{"compound": "(101)-oriented α-cristobalite SiO2 with a single-silanol surface concentration of 4.9 × 10¹⁴ cm⁻²", "system": "W atom (in Cl3HSW; bonded to 3 Cl and S, and to O of the surface) of the adsorbed product of the step O-WCl4* + H2S → O-WCl3(SH)* + HCl (earlier: WCl5 binds at O-H and loses Cl as HCl), adsorption density 0.61 nm⁻²", "method": "r2SCAN ΔSCF on r2SCAN+rVV10 geometries", "remark": "not checked against measurements; the product may have lower forms; about the mean of a spin-split line; less sure for a transition metal in a compound", "shift in W 4f7/2 core ionisation energy relative to tungsten attached to 6 F in WF6 gas [eV]": -4.71, "W 4f7/2 initial-state shift vs. W bound to 6 F in WF6(g) [eV]": -2.83, "W 4f7/2 final-state shift (screening part only) vs. W bonded to 6 F in WF6(g) [eV]": -1.88}
{"compound": "amorphous HfO2 with 6.7 OH per nm²", "system": "W atom (bonded to 6 Cl, and to O of the surface) of intact adsorbed WCl6, coverage 0.84 per nm²", "method": "PBEsol ΔSCF on r2SCAN+rVV10 geometries", "remark": "not checked against measurements; one small patch, and a learned potential made the glass; at best metastable, as a reacted form is lower; a bond of the surface opens; less sure, as electrons probably drifted into a level that the hole pulls down; less sure for a transition metal in a compound", "shift in W 4f7/2 core ionisation energy relative to tungsten attached to 6 Cl in WCl6 gas [eV]": -3.10}